Calculated properties

compound	symmetry	case	functional	remark	formation energy [eV]
rock-salt sodium bromide	-	neutral O_i, 32-atom cell, Na-rich	DFT-PBE	-	0.98
Cd3S2Se	P3m1	neutral Cd_i, 36-atom cell, from the pure elements	DFT-PBE	-	1.83
palladium (Pd)	-	neutral C_i, 27-atom cell, from the pure elements	DFT-PBEsol	doubtful: it includes the strain energy of another functional's geometry	-0.07
Al3AsSb2	Cm	neutral Al-on-As antisite, 30-atom cell, from the pure elements	MACE-MPA-0 (machine-learned potential)	-	2.21
tetragonal tin monoxide	-	neutral V_O, 32-atom cell, O-rich	PBE+D3(BJ)	-	3.89
ThAgPO	P4/nmm	neutral Th vacancy, 32-atom cell, from the pure elements	r2SCAN+SOC	doubtful: it includes the strain energy of another functional's geometry	8.09
ZnCdMgTe3	P3m1	neutral Cd_i, 24-atom cell, from the pure elements	DFT (LDA)	doubtful: it includes the strain energy of another functional's geometry	1.68
Al2YLaO6	Imm2	neutral V_Y, 40-atom cell, from the pure elements	WC	doubtful: it includes the strain energy of another functional's geometry	12.66
ordered W0.2Mo0.8C	Amm2	neutral W_Mo (site 1 of 2), 30-atom cell, from the pure elements	SevenNet-l3i5 (machine-learned potential)	-	-0.12
SnSi6Ge7	Cm	neutral Li_i, 42-atom cell, from the pure elements	DFT-PBE	-	0.13
Zn2HgCdS4	P3m1	neutral V_S (next to 3 Hg and 1 Zn), under +2.4% of biaxial strain in the (0001) plane, 32-atom cell, from the pure elements	AM05	doubtful: it includes the strain energy of another functional's geometry	1.71
In2GaS4	P3m1	neutral S vacancy (next to 3 In), 28-atom cell, from the pure elements	SevenNet-0 (machine-learned potential)	doubtful: it includes the strain energy of another functional's geometry	0.13